{"compound": "LiHo3Ge2O8F2", "space_group": "C2/c", "system": "Sb on Ge's site, in the growth that favours it most", "method": "r2SCAN with HSE06 band edges", "defect formation energy with EF halfway between the VBM and CBM [eV]": 0.82}